Computed values

crystal & space group & functional & result \\
\hline
Ba5Al & P4/mmm & r²SCAN & intraband plasma frequency 1.67 eV; rms Fermi velocity ⟨v_F²⟩^(1/2) 3.76 ×10⁵ m/s; resistivity–mean free path product (ρλ) 74.6 ×10⁻¹⁶ Ω m²; lowest Drude plasma frequency 0.12 eV; maximum Drude plasma frequency 2.04 eV; electrical resistivity times electron mean free path (ρ·λ) for transport along the best axis 49.9 ×10⁻¹⁶ Ω m² \\
NaZr2V3O12 & R-3c & r²SCAN & calculated E_g 3.3 eV \\